Q: What does LAK give for oxygen vacancy in TiN(001)/monoclinic ZrO2(010)/TiN(001) capacitor stack with 5.5 nm⁻² of additional oxygen (in the m-ZrO2 dielectric, 4.6 Å from the terminating plane of the electrode at interface 2, first shell of 4 Zr, density per area 9.2×10¹³ cm⁻²) (remark: one site in one model; only metastable here)?
A: The defect charge q for the Fermi level at that of the electrode is 1 e and the number of electrons transferred from the defect to the electrode (Bader) is 0.38.

Q: What does r²SCAN give for interstitial H in a heterostructure of monoclinic HfO2(010) between TiN(001) electrodes carrying 7.5 extra O per square nanometre (sheet concentration of 9.4×10¹³ cm⁻² in monoclinic-phase HfO2, located 8.4 Å from the electrode's outer atomic plane at interface 1) (remark: one site in one model)?
A: The defect charge q for the Fermi level at that of the electrode is 1 e, the number of electrons transferred from the defect to the electrode (Bader) is 0.36, the Bader charge on H is 0.59 e and the minimum bond length at the H atom (H–O bond) is 0.980 Å.

Task: estimate the HSE06 result for substitutional F on the O site in the Ti3AlC(001)/m-HfO2(001)/Ti3AlC(001) metal–insulator–metal stack (in the m-HfO2 dielectric, 8.6 Å from the terminating plane of the electrode at interface 1, first shell of 3 Hf, density per area 7.5×10¹³ cm⁻²) (remark: one site in one model; run without spin).
Answer: defect charge q for the Fermi level at that of the electrode 1 e, number of electrons transferred from the defect to the electrode (Bader) 0.14, minimum bond length at the F atom (F–Hf bond) 2.18 Å and Bader charge on F -0.82 e

Task: estimate the HSE06 result for N on O's site in a stack of amorphous HfO2 between W(110) electrodes with 6.2 more O per nm² (distance to the outermost electrode plane 9.4 Å, interface 1, in am-HfO2, coordination 4 Hf, sheet density 8.8×10¹³ cm⁻²) (remark: one site in one model).
Answer: defect charge q for the Fermi level at that of the electrode -1 e, number of electrons transferred from the defect to the electrode (Bader) -0.38, minimum bond length at the N atom (N–Hf bond) 2.05 Å and Bader charge on N -1.79 e

Task: estimate the HSE06 result for substitutional La_Hf in a Mo(110)/m-HfO2(010)/Mo(110) stack with 5.6 excess O atoms per nm² (in the m-HfO2 dielectric, 8.0 Å from the terminating plane of the electrode at interface 1, first shell of 7 O, density per area 9.4×10¹³ cm⁻²) (remark: one site in one model).
Answer: defect charge q for the Fermi level at that of the electrode -1 e, number of electrons transferred from the defect to the electrode (Bader) -0.40, minimum bond length at the La atom (La–O bond) 2.23 Å and Bader charge on La 2.18 e

Task: estimate the HSE06 result for an O vacancy in a stack of amorphous Al2O3 between Mo(110) electrodes (5.7 Å from the electrode's outer plane at interface 2, in the amorphous Al2O3, at a site bonded to 2 Al, 8.9×10¹³ per cm²) (remark: one site in one model).
Answer: defect charge q for the Fermi level at that of the electrode 0.00 e, number of electrons transferred from the defect to the electrode (Bader) 0.00 and shortest distance between Al atoms across the vacancy 2.74 Å

Task: estimate the LAK result for N on O's site in a stack of amorphous SiO2 between Ru(0001) electrodes with 1.1 more O per nm² (distance to the outermost electrode plane 9.7 Å, interface 1, in am-SiO2, coordination 2 Si, sheet density 10.5×10¹³ cm⁻²) (remark: one site in one model).
Answer: defect charge q for the Fermi level at that of the electrode -1 e, number of electrons transferred from the defect to the electrode (Bader) -0.62 and Bader charge on N -2.38 e